According to rev-vdW-DF2, substitutional Sc on the Si site 2.3 Å below the Mo/Si-terminated (110) surface of tetragonal MoSi2 has a height h of Sc above the top atoms of the bare surface of -2.20 angstrom, a shift of Sc from its lattice site of 0.10 angstrom, a nearest-neighbor Sc–Si distance of 2.66 angstrom, a nearest-neighbor Sc–Mo distance of 2.66 angstrom, a Bader net atomic charge Q(Sc) of 1.27 e and a maximum displacement of the host atoms of 0.23 angstrom.